rev-vdW-DF2 run on the reaction Ru(chd)(CO)3* → Ru(cyclo[CH2CHCHCHCHCH])(CO)3* + H* on Al-terminated RuAl(100) precovered with 22.3 Ru per nm², 1.61 nm² cell, chd: 1,3-cyclohexadiene (remark: this method missed its lab check on clean surfaces' barriers; the program warned about an electronic state; the layer rearranges into a higher form than its reference, and a lower one may exist; the search may have missed a lower arrangement of the layer; further bonds break past the saddle) finished: energy of the transition state relative to the gas-phase reactant = -5.23 eV